Simulation summary

crystal, symmetry, case, theory, result
BiGaPt2, "Pmmn, No. 59", "biaxial ε∥ = -1%, (001) plane", PET-OMat-S (machine-learned potential), E(ε) − E(0) 1.738 meV atom⁻¹; mean biaxial stress (tension positive) -1.350 GPa
Ti2CN, "R-3m, No. 166", -, DFT-PBE, calculated density 5.116 g/cm3; average nearest-neighbour interatomic distance 2.142 Å; unit-cell edge length a 3.031 Å; lattice parameter c 14.90 Å; ⟨d⟩ from the Ti site to its 6 NNs 2.146 Å